DFT results

| crystal | space group | system | theory | remark | heat of formation [eV per atom] | measured |
|---|---|---|---|---|---|---|
| CuSnO<sub>2</sub> (copper tin oxide) | P4mm, tetragonal | - | DFT (LDA) | doubtful: it relaxed to a cell whose proportions differ from the given one's by over 8% | -1.0 | - |
| In<sub>2</sub>Ga<sub>4</sub>P<sub>2</sub>Sb<sub>3</sub>As | P1, triclinic | - | DFT-r2SCAN | - | -0.3 | - |
| beta-tellurium trioxide | - | - | DFT-PBE | doubtful | -0.8 | formation enthalpy -348 kJ/mol (298 K) |
| Ba<sub>2</sub>CaReS<sub>6</sub> (barium calcium rhenium sulfide) | I4/m, tetragonal | - | DFT-PBE | - | -1.3 | - |
| InGaScAlO<sub>6</sub> | R3, rhombohedral | - | DFT-PBE | - | -2.4 | - |
| GeSb2Te4 | R3m | sheet, 1 layer | DFT (LDA) | doubtful: it includes the strain energy of another functional's geometry | 0.0 | - |
| ordered Ta<sub>0.5</sub>Nb<sub>0.5</sub>N | Imm2, orthorhombic | - | DFT-PBEsol | - | -1.4 | - |
| SnSi3Ge4 | P-43m | - | DFT-PBE | - | 0.1 | - |
| Sn2BiNbO6 | R3 | - | r²SCAN+rVV10 | - | -1.9 | - |
| HfTiNb2Ge8 | C222 | - | DFT-PBE | - | -0.4 | - |
| ordered Sn<sub>0.25</sub>Ge<sub>0.25</sub>Si<sub>0.5</sub>O<sub>2</sub> | Immm, orthorhombic | - | DFT-PBEsol | - | -2.2 | - |
| Zn2NCl | Pna21 | - | DFT-PBEsol | - | -0.5 | - |
| ordered Ba<sub>0.5</sub>Sr<sub>0.5</sub>Zr<sub>0.5</sub>Ti<sub>0.5</sub>O<sub>3</sub> | F-43m, cubic | - | DFT-PBEsol | - | -3.3 | - |
| HfSSe | C2/m | - | r²SCAN+D3(BJ) | - | -1.7 | - |
| ordered MoS<sub>0.5</sub>SeTe<sub>0.5</sub> | P2<sub>1</sub>/m, monoclinic | 2D slab, 1L | PBE+D3(BJ) | - | -0.6 | - |
| ordered Sn<sub>0.5</sub>Ge<sub>0.5</sub>Se<sub>0.5</sub>Te<sub>0.5</sub> | P4mm, tetragonal | - | AM05 | doubtful: it includes the strain energy of another functional's geometry | -0.2 | - |
| ordered W<sub>0.25</sub>Mo<sub>0.75</sub>O<sub>3</sub> | Amm2, orthorhombic | 2D slab, 1L | rev-vdW-DF2 | - | -2.1 | - |
| intermetallic MgLu | P-6m2, hexagonal | - | DFT-PBE | doubtful: it includes the strain energy of another functional's geometry | 0.1 | - |
| ordered Ga<sub>0.5</sub>Al<sub>0.5</sub>Sb | Cm, monoclinic | - | DFT-r2SCAN | - | -0.2 | - |
| In2ScGa2AlN6 | Cm | - | RPBE | doubtful: it includes the strain energy of another functional's geometry | -0.4 | - |
| NbWS<sub>2</sub>Te<sub>2</sub> | Cm, monoclinic | - | r²SCAN+D3(BJ) | - | -0.7 | - |
| defect chalcopyrite CdAl<sub>2</sub>Te<sub>4</sub> | - | - | PET-OMat-S+D3(BJ) (machine-learned potential) | - | -0.4 | - |
| Ga2CO | P3m1 | - | DFT-PBE | - | -0.5 | - |
| ZnSiS3 | Cc | - | DFT-PBEsol | - | -0.7 | - |